r2SCAN predicts that the point defect Ru_i in baddeleyite-type HfO2 (M_tot = 1 μ_B at q = +1, M_tot = 0 μ_B at q = 0) (remark: the host also self-traps holes; from an extrapolated curve; such barriers missed their lab check, and real ones can be far lower) has a classical barrier for hole capture at charge state 0 (configuration-coordinate diagram) of 1.80 eV.

r2SCAN predicts that the point defect Re_Si in β-Si3N4 in P63/m (total spin moment of 1 μB in the -4 charge state and 2 μB in the -5 charge state, with a metastable structure in the -5 charge state) (remark: one charge is never the lowest (negative U); an unsure charge correction; one charge would lose its carrier to a band; such barriers missed their lab check, and real ones can be far lower) has a ΔEb for electron capture, q = -4 (classical, from potential energy curves along the configuration coordinate) of 0.36 eV and a Marcus electron-capture barrier, q = -4 of 0.35 eV.

DD-r²SCAN predicts that the (H_i–V_Ga) defect complex in Ga1 N1 (M_tot = 2 μ_B at q = 0, M_tot = 1 μ_B at q = -1) (remark: the spin is unsure; from an extrapolated curve; such barriers missed their lab check, and real ones can be far lower) has a ΔEb for electron capture, q = 0 (classical, from potential energy curves along the configuration coordinate) of 0.92 eV.

HSE06 gives Ni on Si's site in diamond cubic Si in Fd-3m (net spin 0 μB at charge 0 and 1 μB at charge -1) (remark: the spin is unsure; the carrier changes its orbital on the way; from an extrapolated curve; such barriers missed their lab check, and real ones can be far lower) a ΔEb for electron capture, q = 0 (classical, from potential energy curves along the configuration coordinate) of 0.22 eV.